First-principles data

We ran PBE+D3(BJ) on In4TeSe2S (space group P3m1) and found that its cell volume per atom is 29.8 Å3/atom.

We ran GFN1-xTB (tight binding) on TaSi4C5 (space group P3m1) (biaxial ε∥ = -1.5%, (0001) plane) and found that its cell volume per atom is 11.5 Å3/atom.